Simulation summary

formula; system; theory; remark; septet → quintet electronic energy change ΔEel [eV]
gaseous MnH; name: manganese monohydride; PBE0-D3(BJ)//ωB97X-D3(BJ); "the quintet is spin-contaminated, so the true gap may differ much; a ground state's spin is unsure"; 0.25
gaseous Mo(EtCp)⁻; septet, anion of: (ethylcyclopentadienyl)molybdenum; PBE0-D3(BJ)//ωB97X-D3(BJ); the quintet is spin-contaminated, so the true gap may differ much; 0.62